First-principles data

| Compound | Symmetry | Functional | Average distance d_avg from Pt to the 4 nearest atoms [angstrom] |
|---|---|---|---|
| Pt₅Pd₃Se₈ | P1 | DFT-PBEsol | 2.437 |
| Ni₂PtRuZr₂Si₄ | C222 | DFT-PBE | 2.384 |